DFT results

## Au2Nb (P6/mmm), at 4 GPa
r²SCAN results
relative volume variation: -1.917 %

## AgBa2NaBr6 (R3), at 1 GPa
r²SCAN results
relative volume variation: -6.120 %